DFT results

Within r2SCAN ΔSCF on r2SCAN+rVV10 geometries, a surface Al atom (bonded to 6 O, and to Al of the adsorbate; 3.1 Å below the adsorbate-free surface's top heavy atom) beside the adsorbed product of the step O-H* + (O)2AlEt* → (O)3Al* + C2H6 (earlier: AlEt3 monomer binds at O-H and loses Et as C2H6, then the grafted group loses Et as C2H6 to another O-H) on hydroxyl-covered (0001) face of alpha-Al<sub>2</sub>O<sub>3</sub> bearing 15.3 bridged OH groups per square nanometre (at a coverage of 0.73/nm²) (remark: its lab check passed, but had no case like this; the product may have lower forms) is found to have an Al 2p3/2 relative binding energy (substrate line set to zero) of 0.12 eV, an initial-state term of ΔE<sub>B</sub>(Al 2p3/2) relative to the substrate line of 0.16 eV and an Al 2p3/2 XPS shift due to final-state effects, measured from the substrate's own peak of -0.04 eV.

Within DFT (PBEsol), the band of the Si-O stretch of OH bonded to Hf and Si (one mode per cell) at the reacting site after the step O-H* + HfCl4 → O-HfCl3* + HCl on amorphous SiO<sub>2</sub> slab bearing 4.1 OH per square nanometer of surface (1.5 nm² per periodic cell) (remark: such values missed their lab check in r2SCAN+rVV10; one small patch, and a learned potential made the glass; the product may have lower forms) is found to have a harmonic frequency of 821 cm-1.

Within r2SCAN meta-GGA, an O atom (bonded to 2 Ga and 1 Zn; 2.85 Å from the defect) at an O vacancy (charge +2; the missing O was bonded to 1 Ga and 2 Zn; nearest metals Zn at 2.3 Å, Zn at 2.6 Å, Ga at 2.9 Å, Zn at 3.1 Å and Zn at 3.1 Å) in amorphous Ga-Zn-O with Ga:Zn = 1:2 (remark: such values missed their lab check; a learned potential made the glass) is found to have a nuclear quadrupole coupling constant C_Q of ¹⁷O of 4.26 MHz and an electric-field-gradient (EFG) asymmetry η of 0.58.

A C atom (bonded to N and 3 C; C-N 1.44 Å, C-C 1.54 Å) of intact adsorbed W(NtBu)2(NMe2)2 on clean C54-TiSi<sub>2</sub>(001) (at a coverage of 0.64/nm²) was studied in r2SCAN ΔSCF on r2SCAN+rVV10 geometries (remark: not checked against measurements; the thin slab distorts; the surface is metastable, as it has a lower form; partly dissociated, with a bond stretched by over 18%; a bond of the surface opens), where its core-level C 1s binding-energy shift (relative to C bonded to N and 3 C in gaseous W(NtBu)2(NMe2)2, after adding the adsorbate-free surface's work function) equals -1.03 eV, its initial-state part of the C 1s shift (relative to C bonded to N and 3 C in gaseous W(NtBu)2(NMe2)2, after adding the adsorbate-free surface's work function) equals 0.60 eV and its final-state (screening) part of the C 1s shift (relative to C bonded to N and 3 C in gaseous W(NtBu)2(NMe2)2, after adding the adsorbate-free surface's work function) equals -1.63 eV.